DFT results

Crystal, Symmetry, Case, Method, Remark, Surface energy [J/m^2], experimental value
(111) vacancy-ordered double perovskite Rb₂PdCl₆ surface, -, 17.1 Å film, GGA-PBEsol, -, 0.08, -
(101̄0) hexagonal C8 Rb1 surface, P6/mmm, 12.9 Å film, GGA-PBE, -, 2.35, -
Li2CrO3, C2/c, "(001) surface, 9.3 Å film", GGA-PBE, -, 1.18, -
Mg2ZnO3, Immm, "(001) surface, 18.2 Å film", PBE+D3(BJ)+U, doubtful: it includes the strain energy of another functional's geometry, 2.47, -
(110) zinc-blende ZnS surface, F4̄3m, 7.6 Å film, GGA-PBEsol, -, 0.53, -
(010) orthorhombic Cd3 Mg1 O4 surface, Amm2, 13.0 Å film, GGA-PBEsol, -, 0.78, -
HfTiO4, I-4m2, "(100) surface, 7.8 Å film", GGA-PBEsol, doubtful: it includes the strain energy of another functional's geometry, 0.77, -
(010) monoclinic C4 Ta3 Zr1 surface, P2₁/m, 8.0 Å film, r2SCAN meta-GGA, -, 3.48, -
(111) cubic SrF₂ surface, Fm3̄m, 6.8 Å film, PW91, doubtful: it includes the strain energy of another functional's geometry, 0.34, "surface energy = 0.42 J/m² (single crystal, (111) face, cleavage)"
(001) monoclinic Ba1 Hf1 La2 O6 surface, P2₁/c, 13.1 Å film, GGA-PBEsol, -, 1.11, -
Mo, Im-3m, "(001) surface, 7.8 Å film", GGA-PBE, doubtful: it includes the strain energy of another functional's geometry, 3.34, "Mo (Im-3m): mean surface energy = 1.96 J/m² (solid-vapor, at the melting point)"
(110) tetragonal Fe1 Mn1 surface, P4/mmm, 5.1 Å film, SevenNet-0 (machine-learned potential), -, 1.72, -
(110) cubic Ru surface, Fm3̄m, 5.4 Å film, SevenNet-0 (machine-learned potential), -, 2.99, -
CuZn, R-3m, "(11-20) surface, 5.3 Å film", GGA-PBEsol, -, 1.46, -
(100) tetragonal Ta1 Te4 surface, P4/mcc, 6.6 Å film, PET-MAD-S 1.6 (machine-learned potential), -, 0.10, -
(010) monoclinic Hg3 S2 Se1 surface, Cm, 19.0 Å film, r2SCAN+SOC, doubtful: it includes the strain energy of another functional's geometry, 0.20, -
(100) tetragonal Al1 O4 V1 surface, I4̄m2, 3.7 Å film, GGA-PBE, -, 0.21, -
(112̄0) trigonal C3 Nb1 Si2 surface, P3m1, 6.3 Å film, MACE-MPA-0 (machine-learned potential), -, 2.00, -
(110) tetragonal Cd1 Mg1 Te2 surface, I4̄2d, 4.6 Å film, PET-OMAD-S+D3(BJ) (machine-learned potential), -, 0.46, -
(112̄0) hexagonal As1 Br1 Ca1 Cd1 surface, P6̄m2, 9.6 Å film, GGA-PBEsol, -, 0.09, -
(110) tetragonal Co1 Li1 O2 surface, P4/mmm, 4.2 Å film, PBE+U, doubtful: it includes the strain energy of another functional's geometry, 0.21, -
AuCuAl4, I422, "(100) surface, 9.2 Å film", PET-OMAD-S (machine-learned potential), -, 1.23, -
(112̄0) trigonal Al1 In1 N2 surface, P3m1, 6.6 Å film, PET-MAD-S 1.6 (machine-learned potential), -, 1.56, -
(100) YAlO₃ perovskite surface, -, 8.0 Å film, GGA-PBEsol, -, 1.60, -
(0001) β-Si₃N₄ surface, -, 7.3 Å film, PW91, doubtful: it includes the strain energy of another functional's geometry, 2.74, "Si3N4 (phase not stated): mean surface energy = 1.8 J/m² (powder, clean, not oxidised)"
KHS, P21/m, "(010) surface, 9.7 Å film", GGA-PBEsol, -, 0.23, -
Co2GeSi, P21, "(100) surface, 13.6 Å film", DFT-LDA, doubtful: it includes the strain energy of another functional's geometry, 1.94, -
(112̄0) rhombohedral C1 Ge1 Si1 Sn1 surface, R3m, 5.6 Å film, SevenNet-l3i5 (machine-learned potential), -, 0.93, -
(0001) trigonal Cu2 P2 Zr1 surface, P3̄m1, 6.1 Å film, revPBE, doubtful: it includes the strain energy of another functional's geometry, 0.56, -
CuSn4, Ccce, "(110) surface, 5.6 Å film", r2SCAN+SOC, doubtful: it includes the strain energy of another functional's geometry, 0.33, -
(112̄0) rhombohedral Bi1 Li2 Nb1 O6 surface, R3̄, 5.3 Å film, MACE-MPA-0 (machine-learned potential), -, 0.67, -
(100) tetragonal SrHfO₃ surface, -, 11.4 Å film, SevenNet-0 (machine-learned potential), -, 1.15, -